formula; space group; case; theory; remark; result; lab value
orthorhombic Cu4Pt; No. 71; (001) surface, 6.5 Å film; r²SCAN; -; work function 4.45 eV; -
rhombohedral VNbCO; No. 160; (11-20) surface, 9.1 Å film; PBEsol+U; -; work function 3.88 eV; -
GST-124; -; two-dimensional structure; PBEsol; doubtful; VBM depth below vacuum 4.53 eV; -
orthorhombic germanium(IV) selenide; No. 43; -; PBE; -; "a-axis length 8.574 Å; unit cell dimension b 8.579 Å; c 9.654 Å; ρ 4.313 g/cm^3; mean NN distance 2.402 Å; average bond length from Ge to its 4 closest atoms 2.402 Å"; GeSe2 (amorphous): density = 4.22 g/cm³
cubic CrV4Ta; No. 216; Zr substituting for Ta, 1 in 4; r²SCAN; -; substitutional energy 0.89 eV; -
trigonal AlGa2P3; No. 156; (11-20) surface, 7.7 Å film; HSE06@PBE; -; VBM depth below vacuum 5.97 eV; -
β-SrSi2; I41/amd; (110) surface, 7.9 Å film; PBE; -; "mean NN distance 2.611 Å; vertical distance between the film's topmost and bottommost nuclei 6.344 Å; minimum interatomic distance 2.307 Å"; -
titanium(IV) oxide(B); -; (100) surface, 11.7 Å film; PBE; -; electron affinity (EA) 4.72 eV; TiO2 (phase not stated): electron affinity = 4.1 eV (from conduction band minimum versus vacuum)
AgO4I; I-42m; Se substituting for I, 1 in 4; PBE+D3(BJ); doubtful; "net spin magnetization integrated over the cell 1 Bohr magnetons; largest single-site spin moment (m_max) 0.158 Bohr magnetons"; -
magnesium metasilicate perovskite; -; neutral vacancy on the O sublattice (next to 2 Si), 40-atom cell; LDA; -; "average outward displacement of the defect's nearest neighbors -0.033 Å; largest displacement of a host atom 0.108 Å"; -
trigonal B2AlAsSb2; No. 156; neutral Sb on the As site, 24-atom cell, from the pure elements; PET-OMat-S (machine-learned potential); -; formation enthalpy 1.39 eV; -
anosovite-type tritantalum pentanitride; -; (001) surface, 5.2 Å film; PW91; -; electron affinity (EA) 4.44 eV; -
hcp elemental gadolinium; No. 194; (0001) surface, 8.7 Å film; PBE; -; largest single-site spin moment (m_max) 7.046 Bohr magnetons; -
monoclinic ZnMgO2; No. 8; In substituting for Zn (site 2 of 3), 1 in 9; PBEsol; -; substitutional energy 1.04 eV; -
tetragonal gallium orthoniobate; No. 119; (100) surface, 7.6 Å film; PBE; doubtful: it includes the strain energy of another functional's geometry; E_surf 0.50 J/m²; -
perovskite gadolinium scandium oxide; -; (001) surface, 5.4 Å film; PBEsol; -; VBM depth below vacuum 5.74 eV; -